Simulation summary

compound & space group & case & theory & remark & result \\
\hline
ZrTa$_2$N$_4$ & Cmcm & neutral Ta-on-Zr antisite ($\mathrm{Ta_{Zr}}$), vs. pure elements, 42 atoms/cell & PET-OMAD-S (machine-learned potential) & - & defect formation enthalpy ΔH$_f$ 2.0 eV \\
Ba$_2$MgSO$_6$ & Fm$\bar{3}$m & (110) facet, 8.2 Å thin film & r²SCAN & - & surface energy 1.1 J/m2 \\
Co$_4$NiCu & P3m1 & - & EAM (force field) & - & isotropic shear modulus μ (Hill approximation) 65.28 GPa; Young's modulus E in the Hill approximation 173.3 GPa; C11 261.4 GPa; C12 142.6 GPa; C13 97.68 GPa; C33 306.9 GPa \\
NbAlC & P4/nmm & neutral vacancy on the Al sublattice ($\mathrm{V_{Al}}$), 48-atom host supercell & r2SCAN+D3(BJ)-ATM & - & near-Fermi-level density of states (DOS, window half-width ≈ 0.4 eV) 0.426 states/eV per atom \\
γ-CuTi-type TiAg & - & (101) facet, 10.8 Å thin film & MACE-MPA-0 (machine-learned potential) & - & surface energy 1.5 J/m2 \\
Y$_2$Sc$_2$In$_3$N$_7$ & C2/m & neutral vacancy on the Y sublattice ($\mathrm{V_{Y}}$), 42-atom host supercell & HSE06 & doubtful: the moment doesn't fit the electron count, so bands are partly filled on this k-mesh & calculated largest gap near E$_F$ 1.546 eV; calculated E$_{gap}$ (HOMO-LUMO) 0.000 eV; total magnetization of the cell 2.5 Bohr magnetons; maximum local spin moment 0.442 Bohr magnetons \\
tetragonal Sr$_2$FeReO$_6$ & - & (100) facet, 5.5 Å thin film & HSE06 & - & E$_{vac}$ − E$_{VBM}$ 4.9 eV \\
Hf$_3$NiGe$_2$ & Pnma & (100) facet, 10.6 Å thin film & PBEsol+DMFT & - & largest persistent d-electron local moment in the paramagnet 0.054 Bohr magnetons; largest unscreened (instantaneous) d-shell local moment 1.036 Bohr magnetons; quasiparticle mass renormalization 1.044 \\